Calculated properties

crystal & symmetry & system & functional & work function [eV] \\
\hline
Cu$_{2}$Sb$_{2}$S$_{5}$ & - & Sn replacing Sb in a sheet, substituted fraction x = 1/8 & r2SCAN & 6.04 \\
Ga$_{2}$RuMg & #14 & (010) surface plane, 3.7 Å thick & r2SCAN & 3.90 \\